Q: What does PBEsol+D3(BJ) give for defect chalcopyrite CdGa2Se4 (biaxially strained by -1% in the (001) plane)?
A: The calculated direct band gap is 1.381 eV.
When unstrained CdGa2Se4 (I-4) is measured, the smallest direct gap is 2.5 eV (photoconductivity).

Q: What does PBE give for CsKAgScCl6 in P4/nmm (remark: doubtful: it includes the strain energy of another functional's geometry)?
A: The formation energy is -1.91 eV per atom.

Task: estimate the LDA result for Mg3Mn in Pm-3m.
Answer: average volume per atom 18.0 Å³ per atom

Q: What does r²SCAN give for Ti8CN3 in P2/m (uniaxial strain ∥ [010]: +3%)?
A: The electronic density of states near the Fermi level (within about 0.4 eV) is 0.520 states/eV per atom, the strain energy per atom is 12.83 meV/atom and the uniaxial stress (tension positive) is 10.84 GPa.

Q: What does r²SCAN give for Hf3Co3Ge2Si in P-62m (remark: doubtful: it includes the strain energy of another functional's geometry)?
A: The formation energy is -0.66 eV per atom.

Q: What does PBEsol give for In3AsSb2 in Imm2 (biaxially strained by +2.25% in the (001) plane)?
A: The average volume per atom is 33.0 Å³ per atom.

Q: What does rigid-ion Morse (force field) give for TiSiO4 in Pmn21 (remark: without LO-TO splitting)?
A: The highest-frequency Γ mode without LO–TO splitting is 956 1/cm.

Q: What does PET-OMAD-S (machine-learned potential) give for PbBi in C2/m (uniaxial strain ∥ [100]: -0.5%) (remark: doubtful: it relaxed to a cell whose proportions differ from the given one's by over 8%)?
A: The strain energy per atom is 0.052 meV/atom and the uniaxial stress (tension positive) is -0.107 GPa.

Task: estimate the LDA result for SnSi11 in Cm (remark: doubtful: it includes the strain energy of another functional's geometry).
Answer: formation energy 0.06 eV per atom

Q: What does PBEsol give for PtCuSn2 in P-3m1 (biaxially strained by +1.6% in the (0001) plane)?
A: The average volume per atom is 19.6 Å³ per atom.

Q: What does SevenNet-l3i5 (machine-learned potential) give for Ru4RhCo3 in Pmm2?
A: The polycrystalline shear modulus in the Voigt-Reuss-Hill approximation is 73.71 GPa and the Young's modulus E in the Hill approximation is 201.7 GPa.

Task: estimate the r²SCAN result for Al2BAs3 in P3m1.
Answer: hole eff. mass (directional harmonic avg.) 0.244 m_0